crystal & symmetry & case & theory & remark & result \\
\hline
LaNi₂Si₂ & #139 & - & GGA-PBEsol & - & ΔH_f -0.82 eV/atom \\
Zr₅₄Os₁₇ & #71 & (100) surface plane & r²SCAN & - & E_surf 1.92 J/m^2 \\
TaS5 & P21/m & - & r²SCAN+rVV10 & - & ΔH_f -0.54 eV/atom \\
Ho₂Rh₃Ga₅ & #72 & neutral gallium-site vacancy, under gallium-rich conditions & r²SCAN & - & ΔE_f 2.30 eV \\
FeIrO₄ & #65 & ion: O, by: vacancy, directions: 1 & r²SCAN (on a learned potential's structures, which DFT didn't relax again where its forces were small, with any size correction from that potential's own relaxations) & - & migration energy for vacancy-mediated O diffusion along the most favorable pathway 1.33 eV \\
LaNiAg & #62 & (112) surface plane, spin-unpolarized & r²SCAN & - & work function Φ 3.17 eV \\
NaCuHf₂Se₅ & #63 & - & DD-r²SCANH with spin-orbit coupling & - & calculated energy gap 1.29 eV \\
Ag₈Cd₄SnSi₃Te₈Se₈ & #5 & - & r²SCAN+rVV10 & - & ΔH_f -0.29 eV/atom \\
Y₃SbTe₂ & #12 & - & GGA-PBEsol & - & ΔH_f -1.36 eV/atom \\
orthorhombic perovskite TbFeO₃ & - & - & HSE & 4f levels left out & calculated energy gap 3.63 eV \\
Sm2C2Te & C2/m & (111) surface, slab: large & the study of adsorption in HSE06+D4 (starting from r²SCAN's structures) & - & E_ads(H) from HSE06+D4 0.09 eV \\
Ag₂Al₂SeS₃ & #5 & - & r²SCAN+rVV10 & - & net magnetization 0.00 μ_B/atom \\
ThTa2O7 & C2/m & - & the study of doping limits (r²SCAN, against HSE06's band edges) & - & n-type doping limit below the CBM -0.54 eV; E_pin(p-type) − E_VBM 1.70 eV \\
Na₂MgBr₂Cl₂ & #55 & - & r²SCAN+rVV10 & - & ionisation energy of a hydrogen-like donor 182.3 meV; donor Bohr radius 6.8 Å; static relative permittivity ε_r screening a point charge 6.3 \\
Ti₄O & #221 & (100) surface plane & r²SCAN & - & E_surf 1.76 J/m^2 \\
BaGa4O7 & C2/c & Si on Ga's site & a hydrogen-like model (on r²SCAN's band mass) & a hydrogen-like estimate & HSE06 donor charge transition level below the conduction band minimum 0.06 eV; deepest defect level from the nearest band edge (HSE06) 0.06 eV \\
Y₂Te₄O₁₁ & #15 & - & an optimally tuned hybrid (PBE-based, with a spin-orbit correction) & - & calculated energy difference ΔE_g between the smallest direct and fundamental band gaps using the optimally tuned (OT) hybrid 0.09 eV \\
Sc₃Se & #62 & (301) surface plane & r²SCAN & - & E_surf 1.18 J/m^2 \\
Cd₂Sn₂Sb₃N & #5 & - & r²SCAN+rVV10 & - & shear modulus μ 20 GPa; E-modulus 54 GPa \\
AgRhTe4 & P21/c & - & r²SCAN & - & volumetric mass density 7.81 g/cc; formation energy with respect to competing phases 5 meV atom⁻¹; cohesive energy 3.16 eV/atom; total DOS at the Fermi energy 0.34 per eV per atom \\
Fe₃Pd₁₃ & #229 & elements: metals & r²SCAN & - & lowest E_f (antisite pair) 0.03 eV \\
TbCu₁₆Au₄In₃ & #215 & - & r²SCAN & - & volumetric mass density 11.23 g/cc; formation energy with respect to competing phases 68 meV atom⁻¹; total DOS at the Fermi energy 0.36 per eV per atom \\
YHf₅N₆ & #12 & (10-1) surface plane & the study of adsorption in HSE06+D4 (starting from r²SCAN's structures) & - & CO adsorption energy (HSE06+D4) -1.47 eV \\
ScVO₃ & #73 & ion: H, by: interstitial, directions: 3 & a learned potential (on structures that it relaxed and DFT didn't) & - & energy barrier for interstitial hydrogen migration in three dimensions from a machine-learned interatomic potential 0.922 eV \\
Ba₄HfO₆ & #167 & substitutional antimony impurity at the hafnium site & r²SCAN, against HSE06's band edges & - & donor ionization energy 1.11 eV; E_A − E_V 3.40 eV; deepest defect transition level, from the nearer of the VBM and CBM 1.11 eV \\
ScHf₆N & #15 & neutral scandium-site vacancy, under scandium-rich conditions & GGA-PBEsol & - & ΔE_f 2.97 eV \\
Sc6As5S & C2/m & - & r²SCAN & - & ΔH_f -1.71 eV/atom \\
YIn₃S₆ & #11 & - & r²SCAN+rVV10 & - & ΔH_f -1.17 eV/atom \\
HgZn3S4 & Pmn21 & - & G0W0 from r²SCAN & - & calculated G₀W₀ quasiparticle band gap 2.70 eV \\
Mn2Al & I4/mmm & - & r²SCAN & - & spin polarization P of the electric current (P < 0 for minority spin) 0.00 %; smallest unscreened plasma frequency for any polarisation direction 2.82 eV; ħω_p (largest principal component) 5.84 eV; product of bulk resistivity and electron mean free path 11.4 10⁻¹⁶ Ω m²; resistivity times electron mean free path along the axis where the product is smallest 6.4 10⁻¹⁶ Ω m²; resistivity scaling figure of merit ρ_0 × λ (worst axis) 18.7 10⁻¹⁶ Ω m² \\
Ba₂PdCu & #160 & - & r²SCAN+rVV10 & - & ΔH_f -0.30 eV/atom \\
NaSrSb & #62 & - & r²SCAN & - & net magnetization 0.00 μ_B/atom \\